Calculated properties

We ran PBE+D3(BJ) on Sn2ZrSe3Te3 (space group P3m1) and found that its mass per unit volume is 6.380 g cm⁻³, its average nearest-neighbour interatomic distance is 2.794 Å, its unit-cell edge length a is 3.895 Å, its c-axis lattice parameter is 18.79 Å and its mean distance between the zirconium site and the 6 closest atoms is 2.801 Å.
When Sn3Si7 (space group I-4m2) (+0.75% uniaxial strain along [001]) is calculated with PET-OMAD-S (machine-learned potential), the strain energy is 0.220 meV atom⁻¹ and the σ$_{uniaxial}$ (tensile > 0) is 0.434 GPa.
When Au (space group Fm-3m) (-1.6% uniaxial strain along [001]) is calculated with PBEsol, the density of electronic states g(E) within roughly 0.2 eV on either side of the Fermi level is 0.283 states/eV per atom, the mean Fermi velocity ⟨v$_{F}$⟩ is 13.38 10⁵ m/s, the strain energy is 0.355 meV atom⁻¹ and the σ$_{uniaxial}$ (tensile > 0) is -0.505 GPa.
When Z phase (CrNbN) (-1.5% biaxial strain in the (001) plane) is calculated with PBE, the density of electronic states g(E) within roughly 0.2 eV on either side of the Fermi level is 0.348 states/eV per atom, the strain energy is 11.47 meV atom⁻¹ and the average in-plane stress (tensile positive) is -11.32 GPa.